Nb3ZrO8 in Cmmm, no. 65 by LDA -> density ρ 5.878 g/cm3, mean nearest-neighbour distance 2.017 Å, a 6.814 Å, unit cell dimension b 6.868 Å, unit cell dimension c 6.012 Å, mean bond length between the Nb site and its 6 nearest neighbours 2.024 Å
MgLa6Al in P4/mmm by PET-OMAD-S (machine-learned potential) -> shear modulus (VRH average) 13.10 GPa, VRH Young's modulus 34.91 GPa, c11 50.79 GPa, c12 29.21 GPa, c13 25.63 GPa, c33 49.97 GPa